With HSE03, we obtain for YGe<sub>3</sub> [Cmcm] a density of states within about 0.2 eV of the Fermi energy of 0.270 states/eV per atom.
Calculations on Li<sub>3</sub>CoNi<sub>5</sub>Ge<sub>3</sub> [Imm2] with HISS yield a cell volume per atom of 10.8 Å³/atom.
With r²SCAN, we obtain for Ba<sub>2</sub>ZnIn [Fm-3m] a lattice parameter a of 8.376 angstrom, a D<sub>calc</sub> of 5.141 g/cm^3 and an average nearest-neighbor distance of 3.627 angstrom.
With Stillinger-Weber (force field), we obtain for ordered CdS<sub>0.75</sub>Se<sub>0.25</sub> [Pmm2] a cell volume per atom of 25.5 Å³/atom.
Calculations on KNa<sub>4</sub>CuO<sub>2</sub>Se [P4/mmm] (under uniaxial strain of +1.5% in the [001] direction) with N12 yield a computed energy band gap of 1.54 eV.
Calculations on La<sub>2</sub>BiO<sub>2</sub> [I4/mmm] (shear strain of +1.12% between the [001] and [100] directions) with LDA yield a computed energy band gap of 0.00 eV.
Calculations on VNb2Rh3 [P4/mmm] (on the lattice of TaNb2Rh3) with SevenNet-l3i5 (machine-learned potential) yield a lowest zone-centre optic mode frequency (negative when imaginary) of 44.44 cm-1.
Calculations on YMoGa [P4/nmm] with HSE06 yield a cell volume per atom of 20.1 Å³/atom.
With r²SCAN, we obtain for Au4Mg3In5 [P-43m] a lowest zone-centre optic mode frequency (negative when imaginary) of 64.13 cm-1.
With PBEsol, we obtain for Hf<sub>3</sub>TaCN<sub>3</sub> [Pm-3m] (remark: without LO-TO splitting) a highest phonon wavenumber at q = 0 (without LO–TO splitting) of 606 cm-1.
With r²SCAN, we obtain for Sn<sub>3</sub>Ge<sub>8</sub>C [P3m1] (remark: without LO-TO splitting) a highest phonon wavenumber at q = 0 (without LO–TO splitting) of 594 cm-1.
With PET-MAD-S 1.6+D3(BJ) (machine-learned potential), we obtain for Rb4ClBr3 [Pm-3m] (+2.4% uniaxial strain along [110], other dimensions held) (remark: without LO-TO splitting) a highest phonon wavenumber at q = 0 (without LO–TO splitting) of 107 cm-1.
With HSEsol+SOC, we obtain for TiTa<sub>2</sub>C<sub>2</sub> [Immm] a computed energy band gap of 0.00 eV.
Calculations on delafossite YCuO<sub>2</sub> [R-3m] (under uniaxial strain of -1% in the [11-20] direction) with optB88-vdW yield a cell volume per atom of 15.4 Å³/atom.
Calculations on Fe<sub>2</sub>Pt<sub>3</sub>Mn [C2/m] with PBEsol (remark: not the ground state) yield a cell volume per atom of 13.6 Å³/atom.
Calculations on MgPb<sub>2</sub>SSe<sub>2</sub> [P-3m1] with r²SCAN yield a directionally averaged hole effective mass (harmonic mean) of 0.211 m_0.
Calculations on TaTi<sub>3</sub>Ge<sub>2</sub> [I4mm] with LDA yield an E<sub>f</sub> of -0.60 eV per atom.
Calculations on V5Fe [Cmmm] with r²SCAN yield a lattice parameter a of 4.149 angstrom, a cell parameter along the b axis of 8.834 angstrom, a unit-cell parameter c of 4.095 angstrom, a D<sub>calc</sub> of 6.871 g/cm^3 and an average nearest-neighbor distance of 2.500 angstrom.
Calculations on LaNiSi [I4<sub>1</sub>md] with r2SCAN+rVV10 yield a cell volume per atom of 20.2 Å³/atom.
With r2SCAN+D3(BJ)-ATM, we obtain for Bi<sub>2</sub>ScO<sub>4</sub>F [C2/m] an E<sub>f</sub> of -2.29 eV per atom.
With MACE-MPA-0 (machine-learned potential), we obtain for Ti3Au [P4/mmm] an E<sub>f</sub> of -0.23 eV per atom.
With SG4, we obtain for BaPbF<sub>4</sub> [P4/mmm] an E<sub>f</sub> of -3.05 eV per atom.
With r2SCAN+D3(BJ), we obtain for antiferroelectric KCN (shear strain of +2.25% between the [001] and [100] directions) (remark: without LO-TO splitting) a highest phonon wavenumber at q = 0 (without LO–TO splitting) of 2148 cm-1.
Calculations on AlInGa4PAs5 [Pmm2] with PBEsol yield a directionally averaged hole effective mass (harmonic mean) of 0.110 m_0, a VRH shear modulus G of 40.38 GPa, a Young's modulus (Voigt–Reuss–Hill average) of 101.5 GPa, a Γ-point frequency of the computational cell's topmost phonon branch of 356.8 cm-1, an alloy formation enthalpy from the Pmm2 parent compounds In<sub>2</sub>Ga<sub>4</sub>PAs<sub>5</sub> and Al<sub>2</sub>Ga<sub>4</sub>PAs<sub>5</sub> of 5.222 meV per atom and a Poisson's ratio (Voigt–Reuss–Hill average) of 0.257.